Relaxed structures from a DFT study of these cases:
- the Σ59 (553)[1-10] symmetric tilt grain boundary in fcc Cu; pulled along its normal at 0 K with the lateral lattice held, 50-site bicrystal 2.5 Å across at its narrowest with boundaries 12 Å apart
- a perfect crystal of fcc Cu; pulled normal to (553) at 0 K with the lateral lattice held and no shear, in its smallest cell

They can include metastable forms, forms that only their symmetry keeps from distorting, and reference structures, such as a clean host or a free molecule. Many lattices were held, and may come from another functional. Learned potentials proposed many of the starting structures, and made any amorphous part.

A periodic cell (50 Cu atoms), relaxed in RPBE with the lattice held, which leaves a tensile stress of 5.1 GPa along z:
50
Lattice="2.6022 0 0 1.3011 9.9939 0 0 0 25.2007" pbc="T T T"
Cu 2.599 6.414 0.475
Cu 1.299 8.592 0.925
Cu 1.3 0.919 1.33
Cu 2.601 3.204 1.486
Cu 1.298 5.275 2.368
Cu 2.598 7.478 2.888
Cu 1.297 9.746 3.286
Cu 1.296 2.034 3.639
Cu 2.598 4.166 4.27
Cu 1.297 6.338 4.853
Cu 2.598 8.58 5.252
Cu 2.597 0.843 5.642
Cu 1.297 3.03 6.186
Cu 2.597 5.173 6.828
Cu 1.296 7.412 7.232
Cu 2.597 9.66 7.616
Cu 2.598 1.899 8.097
Cu 1.296 4.009 8.826
Cu 2.598 6.267 9.225
Cu 1.297 8.479 9.594
Cu 1.297 0.782 9.984
Cu 2.596 2.864 10.892
Cu 1.294 5.184 11.19
Cu 2.598 7.359 11.76
Cu 1.297 9.613 11.814
Cu 1.298 3.573 13.075
Cu 2.598 1.394 13.527
Cu 2.597 9.068 13.931
Cu 1.295 6.783 14.085
Cu 2.599 4.713 14.968
Cu 1.299 2.509 15.488
Cu 2.6 0.242 15.886
Cu 2.6 7.954 16.239
Cu 1.299 5.821 16.87
Cu 2.599 3.65 17.453
Cu 1.299 1.408 17.852
Cu 1.299 9.146 18.243
Cu 2.6 6.958 18.785
Cu 1.299 4.814 19.427
Cu 2.6 2.575 19.832
Cu 1.3 0.327 20.217
Cu 1.299 8.088 20.697
Cu 2.6 5.978 21.427
Cu 1.299 3.721 21.825
Cu 2.6 1.508 22.194
Cu 2.601 9.206 22.583
Cu 1.301 7.125 23.493
Cu 2.601 4.805 23.79
Cu 2.6 0.376 24.414
Cu 1.299 2.63 24.361

A periodic cell (50 Cu atoms), relaxed in RPBE with the lattice held, which leaves a tensile stress of 7.9 GPa along z:
50
Lattice="2.6022 0 0 1.3011 9.9939 0 0 0 25.9347" pbc="T T T"
Cu 2.594 6.249 0.591
Cu 1.293 8.479 1.03
Cu 1.295 0.858 1.273
Cu 2.597 3.214 1.272
Cu 1.293 5.15 2.523
Cu 2.593 7.397 3.046
Cu 1.293 9.752 3.336
Cu 1.296 2.106 3.575
Cu 2.597 4.18 4.479
Cu 1.295 6.335 5.101
Cu 2.598 8.613 5.387
Cu 2.601 0.911 5.685
Cu 1.3 3.069 6.342
Cu 2.599 5.179 7.161
Cu 1.3 7.471 7.467
Cu 2.604 9.757 7.754
Cu 2.605 1.992 8.235
Cu 1.302 4.024 9.248
Cu 2.606 6.357 9.535
Cu 1.306 8.647 9.819
Cu 1.307 0.97 10.175
Cu 2.607 2.929 11.408
Cu 1.306 5.308 11.581
Cu 2.609 7.567 11.98
Cu 1.309 9.866 12.091
Cu 1.311 3.748 13.575
Cu 2.613 1.511 13.996
Cu 1.306 6.764 14.224
Cu 2.61 9.127 14.233
Cu 2.61 4.847 15.51
Cu 1.312 2.586 16.012
Cu 2.611 0.227 16.299
Cu 2.607 7.868 16.531
Cu 1.307 5.807 17.471
Cu 2.609 3.643 18.066
Cu 1.306 1.364 18.351
Cu 1.302 9.065 18.649
Cu 2.604 6.914 19.336
Cu 1.306 4.795 20.123
Cu 2.604 2.506 20.432
Cu 1.3 0.225 20.721
Cu 1.3 7.998 21.222
Cu 2.602 5.953 22.203
Cu 1.297 3.624 22.498
Cu 2.597 1.342 22.79
Cu 2.597 9.028 23.154
Cu 1.297 7.053 24.355
Cu 2.598 4.679 24.54
Cu 1.295 2.425 24.954
Cu 2.595 0.13 25.065

A periodic cell (50 Cu atoms), relaxed in RPBE with the lattice held, which leaves a tensile stress of 10.2 GPa along z:
50
Lattice="2.6022 0 0 1.3011 9.9939 0 0 0 26.6687" pbc="T T T"
Cu 2.598 6.137 0.647
Cu 1.295 8.378 1.128
Cu 2.599 3.137 1.171
Cu 1.295 0.755 1.258
Cu 1.297 5.009 2.568
Cu 2.598 7.279 3.2
Cu 1.297 9.704 3.418
Cu 1.3 2.108 3.554
Cu 2.6 4.169 4.582
Cu 1.298 6.292 5.36
Cu 2.601 8.603 5.544
Cu 2.603 0.938 5.765
Cu 1.3 3.107 6.464
Cu 2.6 5.156 7.501
Cu 1.301 7.506 7.715
Cu 2.603 9.832 7.923
Cu 2.604 2.095 8.399
Cu 1.301 4.034 9.662
Cu 2.604 6.433 9.845
Cu 1.303 8.781 10.069
Cu 1.305 1.137 10.406
Cu 2.605 2.986 11.865
Cu 1.306 5.412 11.95
Cu 2.606 7.722 12.264
Cu 2.607 0.063 12.393
Cu 1.304 3.872 14.015
Cu 2.607 1.615 14.45
Cu 1.303 6.839 14.499
Cu 2.607 9.233 14.576
Cu 2.605 4.995 15.949
Cu 1.305 2.698 16.524
Cu 2.606 0.272 16.739
Cu 2.602 7.864 16.864
Cu 1.303 5.838 17.969
Cu 2.605 3.683 18.672
Cu 1.302 1.37 18.865
Cu 1.299 9.033 19.088
Cu 2.602 6.888 19.857
Cu 1.302 4.807 20.808
Cu 2.602 2.471 21.035
Cu 1.299 0.156 21.249
Cu 1.299 7.917 21.772
Cu 2.601 5.94 22.961
Cu 1.299 3.551 23.163
Cu 2.599 1.214 23.403
Cu 2.598 8.88 23.762
Cu 1.298 6.996 25.159
Cu 2.599 4.58 25.262
Cu 1.297 2.276 25.599
Cu 1.296 9.941 25.745

A periodic cell (50 Cu atoms), relaxed in RPBE with the lattice held, which leaves a tensile stress of 10.0 GPa along z:
50
Lattice="2.6022 0 0 1.3011 9.9939 0 0 0 26.8522" pbc="T T T"
Cu 2.605 6.591 0.027
Cu 1.302 0.706 1.507
Cu 2.604 3.068 1.539
Cu 1.304 8.317 1.486
Cu 1.304 5.456 1.974
Cu 2.608 7.2 3.543
Cu 1.304 9.667 3.694
Cu 1.303 2.06 3.778
Cu 2.604 4.407 3.992
Cu 1.307 6.129 5.641
Cu 2.603 8.571 5.79
Cu 2.602 1.011 5.945
Cu 1.297 3.403 6.112
Cu 2.602 5.09 7.778
Cu 1.296 7.511 7.907
Cu 2.594 9.936 8.06
Cu 2.593 2.362 8.243
Cu 1.297 4.035 9.912
Cu 2.593 6.476 10.037
Cu 1.289 8.864 10.169
Cu 1.29 1.32 10.364
Cu 2.595 3.007 12.075
Cu 1.288 5.464 12.149
Cu 2.592 0.181 12.399
Cu 2.591 7.799 12.369
Cu 1.303 3.937 14.227
Cu 2.606 1.629 14.504
Cu 1.297 6.81 14.595
Cu 2.601 9.25 14.604
Cu 2.603 5.031 16.22
Cu 1.303 2.618 16.575
Cu 2.603 0.201 16.791
Cu 2.6 7.786 16.861
Cu 1.302 5.922 18.287
Cu 2.603 3.576 18.641
Cu 1.302 1.229 18.934
Cu 1.3 8.855 19.109
Cu 2.603 6.869 20.291
Cu 1.303 4.564 20.693
Cu 2.605 2.276 21.092
Cu 2.602 9.982 21.358
Cu 1.301 7.884 22.248
Cu 2.603 5.613 22.697
Cu 1.302 3.37 23.196
Cu 2.601 1.156 23.645
Cu 2.601 8.977 24.178
Cu 1.302 6.734 24.661
Cu 2.602 4.481 25.24
Cu 1.299 2.266 25.936
Cu 1.299 9.956 26.192

A periodic cell (1 Cu atom), relaxed in r2SCAN with the lattice held, which leaves a tensile stress of 0.9 GPa along z:
1
Lattice="2.5334 0 0 0 0.9895 2.3322 -1.2667 -1.1544 1.8658" pbc="T T T"
Cu 0 0 0

A periodic cell (1 Cu atom), relaxed in r2SCAN with the lattice held, which leaves a tensile stress of 7.6 GPa along z:
1
Lattice="2.5334 0 0 0 0.9895 2.4022 -1.2667 -1.1544 1.9217" pbc="T T T"
Cu 0 0 0

A periodic cell (1 Cu atom), relaxed in r2SCAN with the lattice held, which leaves a tensile stress of 13.1 GPa along z:
1
Lattice="2.5334 0 0 0 0.9895 2.4721 -1.2667 -1.1544 1.9777" pbc="T T T"
Cu 0 0 0

A periodic cell (1 Cu atom), relaxed in r2SCAN with the lattice held, which leaves a tensile stress of 17.3 GPa along z:
1
Lattice="2.5334 0 0 0 0.9895 2.5421 -1.2667 -1.1544 2.0337" pbc="T T T"
Cu 0 0 0

A periodic cell (1 Cu atom), relaxed in r2SCAN with the lattice held, which leaves a tensile stress of 20.5 GPa along z:
1
Lattice="2.5334 0 0 0 0.9895 2.6121 -1.2667 -1.1544 2.0897" pbc="T T T"
Cu 0 0 0

A periodic cell (1 Cu atom), relaxed in r2SCAN with the lattice held, which leaves a tensile stress of 22.6 GPa along z:
1
Lattice="2.5334 0 0 0 0.9895 2.682 -1.2667 -1.1544 2.1456" pbc="T T T"
Cu 0 0 0

A periodic cell (1 Cu atom), relaxed in r2SCAN with the lattice held, which leaves a tensile stress of 23.8 GPa along z:
1
Lattice="2.5334 0 0 0 0.9895 2.752 -1.2667 -1.1544 2.2016" pbc="T T T"
Cu 0 0 0

A periodic cell (1 Cu atom), relaxed in r2SCAN with the lattice held, which leaves a tensile stress of 24.3 GPa along z:
1
Lattice="2.5334 0 0 0 0.9895 2.822 -1.2667 -1.1544 2.2576" pbc="T T T"
Cu 0 0 0

A periodic cell (1 Cu atom), relaxed in r2SCAN with the lattice held, which leaves a tensile stress of 24.0 GPa along z:
1
Lattice="2.5334 0 0 0 0.9895 2.9619 -1.2667 -1.1544 2.3695" pbc="T T T"
Cu 0 0 0

A periodic cell (1 Cu atom), relaxed in r2SCAN with the lattice held, which leaves a tensile stress of 23.3 GPa along z:
1
Lattice="2.5334 0 0 0 0.9895 3.0319 -1.2667 -1.1544 2.4255" pbc="T T T"
Cu 0 0 0

A periodic cell (1 Cu atom), relaxed in r2SCAN with the lattice held, which leaves a tensile stress of 22.1 GPa along z:
1
Lattice="2.5334 0 0 0 0.9895 3.1018 -1.2667 -1.1544 2.4815" pbc="T T T"
Cu 0 0 0

A periodic cell (1 Cu atom), relaxed in r2SCAN with the lattice held, which leaves a tensile stress of 24.2 GPa along z:
1
Lattice="2.5334 0 0 0 0.9895 2.9269 -1.2667 -1.1544 2.3415" pbc="T T T"
Cu 0 0 0

A periodic cell (1 Cu atom), relaxed in r2SCAN with the lattice held, which leaves a tensile stress of 24.3 GPa along z:
1
Lattice="2.5334 0 0 0 0.9895 2.9094 -1.2667 -1.1544 2.3275" pbc="T T T"
Cu 0 0 0

A periodic cell (1 Cu atom), relaxed in PBEsol with the lattice held, which leaves a tensile stress of 0.8 GPa along z:
1
Lattice="2.5238 0 0 0 0.9857 2.3234 -1.2619 -1.15 1.8587" pbc="T T T"
Cu 0 0 0

A periodic cell (1 Cu atom), relaxed in PBEsol with the lattice held, which leaves a tensile stress of 7.8 GPa along z:
1
Lattice="2.5238 0 0 0 0.9857 2.3931 -1.2619 -1.15 1.9145" pbc="T T T"
Cu 0 0 0

A periodic cell (1 Cu atom), relaxed in PBEsol with the lattice held, which leaves a tensile stress of 13.4 GPa along z:
1
Lattice="2.5238 0 0 0 0.9857 2.4628 -1.2619 -1.15 1.9702" pbc="T T T"
Cu 0 0 0

A periodic cell (1 Cu atom), relaxed in PBEsol with the lattice held, which leaves a tensile stress of 17.8 GPa along z:
1
Lattice="2.5238 0 0 0 0.9857 2.5325 -1.2619 -1.15 2.026" pbc="T T T"
Cu 0 0 0

A periodic cell (1 Cu atom), relaxed in PBEsol with the lattice held, which leaves a tensile stress of 21.0 GPa along z:
1
Lattice="2.5238 0 0 0 0.9857 2.6022 -1.2619 -1.15 2.0817" pbc="T T T"
Cu 0 0 0

A periodic cell (1 Cu atom), relaxed in PBEsol with the lattice held, which leaves a tensile stress of 23.3 GPa along z:
1
Lattice="2.5238 0 0 0 0.9857 2.6719 -1.2619 -1.15 2.1375" pbc="T T T"
Cu 0 0 0

A periodic cell (1 Cu atom), relaxed in PBEsol with the lattice held, which leaves a tensile stress of 24.6 GPa along z:
1
Lattice="2.5238 0 0 0 0.9857 2.7416 -1.2619 -1.15 2.1933" pbc="T T T"
Cu 0 0 0

A periodic cell (1 Cu atom), relaxed in PBEsol with the lattice held, which leaves a tensile stress of 25.2 GPa along z:
1
Lattice="2.5238 0 0 0 0.9857 2.8113 -1.2619 -1.15 2.249" pbc="T T T"
Cu 0 0 0

A periodic cell (1 Cu atom), relaxed in PBEsol with the lattice held, which leaves a tensile stress of 25.3 GPa along z:
1
Lattice="2.5238 0 0 0 0.9857 2.9507 -1.2619 -1.15 2.3605" pbc="T T T"
Cu 0 0 0

A periodic cell (1 Cu atom), relaxed in PBEsol with the lattice held, which leaves a tensile stress of 24.7 GPa along z:
1
Lattice="2.5238 0 0 0 0.9857 3.0204 -1.2619 -1.15 2.4163" pbc="T T T"
Cu 0 0 0

A periodic cell (1 Cu atom), relaxed in PBEsol with the lattice held, which leaves a tensile stress of 23.7 GPa along z:
1
Lattice="2.5238 0 0 0 0.9857 3.0901 -1.2619 -1.15 2.4721" pbc="T T T"
Cu 0 0 0

A periodic cell (1 Cu atom), relaxed in PBEsol with the lattice held, which leaves a tensile stress of 25.4 GPa along z:
1
Lattice="2.5238 0 0 0 0.9857 2.8984 -1.2619 -1.15 2.3187" pbc="T T T"
Cu 0 0 0

A periodic cell (1 Cu atom), relaxed in RPBE with the lattice held, which leaves a tensile stress of 0.8 GPa along z:
1
Lattice="2.6022 0 0 0 1.0163 2.3955 -1.3011 -1.1857 1.9164" pbc="T T T"
Cu 0 0 0

A periodic cell (1 Cu atom), relaxed in RPBE with the lattice held, which leaves a tensile stress of 5.9 GPa along z:
1
Lattice="2.6022 0 0 0 1.0163 2.4674 -1.3011 -1.1857 1.9739" pbc="T T T"
Cu 0 0 0

A periodic cell (1 Cu atom), relaxed in RPBE with the lattice held, which leaves a tensile stress of 10.0 GPa along z:
1
Lattice="2.6022 0 0 0 1.0163 2.5392 -1.3011 -1.1857 2.0314" pbc="T T T"
Cu 0 0 0

A periodic cell (1 Cu atom), relaxed in RPBE with the lattice held, which leaves a tensile stress of 13.2 GPa along z:
1
Lattice="2.6022 0 0 0 1.0163 2.6111 -1.3011 -1.1857 2.0889" pbc="T T T"
Cu 0 0 0

A periodic cell (1 Cu atom), relaxed in RPBE with the lattice held, which leaves a tensile stress of 15.6 GPa along z:
1
Lattice="2.6022 0 0 0 1.0163 2.683 -1.3011 -1.1857 2.1464" pbc="T T T"
Cu 0 0 0

A periodic cell (1 Cu atom), relaxed in RPBE with the lattice held, which leaves a tensile stress of 17.3 GPa along z:
1
Lattice="2.6022 0 0 0 1.0163 2.7548 -1.3011 -1.1857 2.2039" pbc="T T T"
Cu 0 0 0

A periodic cell (1 Cu atom), relaxed in RPBE with the lattice held, which leaves a tensile stress of 18.2 GPa along z:
1
Lattice="2.6022 0 0 0 1.0163 2.8267 -1.3011 -1.1857 2.2614" pbc="T T T"
Cu 0 0 0

A periodic cell (1 Cu atom), relaxed in RPBE with the lattice held, which leaves a tensile stress of 18.6 GPa along z:
1
Lattice="2.6022 0 0 0 1.0163 2.8986 -1.3011 -1.1857 2.3189" pbc="T T T"
Cu 0 0 0

A periodic cell (1 Cu atom), relaxed in RPBE with the lattice held, which leaves a tensile stress of 18.4 GPa along z:
1
Lattice="2.6022 0 0 0 1.0163 3.0423 -1.3011 -1.1857 2.4338" pbc="T T T"
Cu 0 0 0

A periodic cell (1 Cu atom), relaxed in RPBE with the lattice held, which leaves a tensile stress of 17.8 GPa along z:
1
Lattice="2.6022 0 0 0 1.0163 3.1142 -1.3011 -1.1857 2.4913" pbc="T T T"
Cu 0 0 0

A periodic cell (1 Cu atom), relaxed in RPBE with the lattice held, which leaves a tensile stress of 16.8 GPa along z:
1
Lattice="2.6022 0 0 0 1.0163 3.186 -1.3011 -1.1857 2.5488" pbc="T T T"
Cu 0 0 0

A periodic cell (1 Cu atom), relaxed in RPBE with the lattice held, which leaves a tensile stress of 18.5 GPa along z:
1
Lattice="2.6022 0 0 0 1.0163 3.0064 -1.3011 -1.1857 2.4051" pbc="T T T"
Cu 0 0 0

A periodic cell (1 Cu atom), relaxed in RPBE with the lattice held, which leaves a tensile stress of 18.6 GPa along z:
1
Lattice="2.6022 0 0 0 1.0163 2.9884 -1.3011 -1.1857 2.3907" pbc="T T T"
Cu 0 0 0
